First-principles data

When oxygen vacancy in amorphous indium–gallium oxide (In:Ga atomic ratio 3:1) (structure 5, 180 atoms per cell) is calculated with DD-PBE0 + transition-state theory with r2SCAN prefactors (remark: a learned potential made the glass; not checked against measurements; corrected for the glass's own relaxation), the log10 of the diffusion pre-exponential factor D_0 in cm²/s, charge state +2, 100 to 400 °C is -1.5.